compound  space group  method  volume [Å³/atom]
MoVN  No. 129  r2SCAN meta-GGA  11.0